Calculated properties

* zinc-blende GaSb, field: 1.5: Kwant tunnelling current density JT 6072.4 kA/cm²